Calculated properties

InGaZnO4 in a low-density amorphous state at 5.24 g/cm³, Ga atom (bonded to 4 O; 3.48 Å from the defect) at interstitial H (charge +1; as a hydroxyl; nearest metals Zn at 2.4 Å, Zn at 2.5 Å, In at 2.7 Å, Ga at 3.5 Å and In at 3.6 Å) by DFT-r2SCAN (remark: not checked against measurements; a learned potential made the glass; without the cell's charged background, about 0.2 eV higher per unit of positive charge; with the core hole its sign may differ) -> initial-state Ga 1s binding-energy shift (relative to its element's mean in the defect-free film) 0.15 eV, initial-state Ga 1s binding-energy shift (relative to the same atom without the defect) 0.09 eV